Computed values

We ran transition-state theory on r²SCAN+rVV10 on the reaction Si-O + HCl → Si-Cl + H-O of one molecule with one Si-O bond in reduced-density amorphous SiO2 (one representative site, d(Si–O) = 1.62 Å, ∠Si–O–Si = 123°, attacked Si bound to 4 O, leaving O to 2 Si) (remark: not checked against measurements; the glass is a bond-switching model; rough, as the saddle's unstable mode wasn't resolved; no tunnelling or back reaction) and found that its log10 prefactor (s⁻¹, incl. ZPE term, 25 °C) is 9.9, its common logarithm of the rate constant in s⁻¹ at T = 400 °C, given a molecule neighboring the bond is -5.7, its decadic logarithm of the rate in s⁻¹, normalised per bond, with the dissolved molecules in equilibrium with 1 bar of gas at 400 °C is -9.5, its log10 prefactor (s⁻¹, incl. ZPE term, 400 °C) is 10.5, its common logarithm of the rate constant in s⁻¹ at T = 900 °C, given a molecule neighboring the bond is 1.4 and its decadic logarithm of the rate in s⁻¹, normalised per bond, with the dissolved molecules in equilibrium with 1 bar of gas at 900 °C is -3.2.
When the reaction P=O + H2 → P(H)-OH of one molecule with one P=O bond in P-doped silica glass (PSG, atomic P/Si = 1/8, Si32P4O74 supercell) (single site picked for low TS energy, d(P=O) = 1.46 Å, attacked P coordination 4 O, double-bond O coordination 1 P) is calculated with transition-state theory on r²SCAN+rVV10 (remark: not checked against measurements; the glass is a bond-switching model; other bonds change too; the highest of 2 saddles; rough, as the saddle's unstable mode wasn't resolved; no tunnelling or back reaction), the log10 prefactor (s⁻¹, incl. ZPE term, 900 °C) is 10.2.
We ran transition-state theory on r²SCAN+rVV10 on the reaction Si-CH3 + HBr → Si-Br + CH4 of one molecule with one Si-CH3 bond in amorphous SiC:H with a hydrogen content of 42 at.% (simulation cell Si40C44H60) (at one 1.89 Å bond picked as typical, with the attacked Si bonded to 3 C and 1 Si, and the leaving C to 3 H and 1 Si at angles of 107°, 107° and 119° to the bond) (remark: not checked against measurements; the glass is a bond-switching model; the highest of 2 saddles; rough, as the saddle's unstable mode wasn't resolved; no tunnelling or back reaction) and found that its log10 prefactor (s⁻¹, incl. ZPE term, 900 °C) is 11.1.
We ran transition-state theory on r²SCAN+rVV10 on the reaction As-Se + HCl → As-Cl + H-Se of one molecule with one As-Se bond in As2Se3 glass (single site chosen for a low-energy TS and product: bond length 2.43 Å, As under attack bound to 3 Se, departing Se bound to 2 As with a bond angle of 88°) (remark: not checked against measurements; a learned potential made the glass; the highest of 2 saddles; a higher saddle may lie on the way; no tunnelling or back reaction) and found that its log10 prefactor (s⁻¹, incl. ZPE term, 900 °C) is 12.9.